Simulation summary

PtPdTe3Se, sheet
functional: DFT-r2SCAN
remark: doubtful
work function Φ: 5.3 eV

NbW4Mo(11-20) slab (P3m1), 9.0 Å film
functional: DFT-r2SCAN
work function Φ: 4.7 eV

CoNi2Se4(010) slab (C2/m), 7.2 Å film
functional: DFT-r2SCAN
work function Φ: 5.1 eV

CaMnIrGe2(100) slab (I-4m2), 4.0 Å film
functional: PBEsol+SOC
work function Φ: 3.6 eV